compound, symmetry, theory, result
C1 Mn2 N2 S2, C2/m, r2SCAN+rVV10, enthalpy of formation -0.47 eV per atom
Ba3Zn2O5, Pbcn, r2SCAN meta-GGA, mass density 5.94 g cm⁻³; formation energy with respect to competing phases 45 meV per atom; E_coh 4.66 eV per atom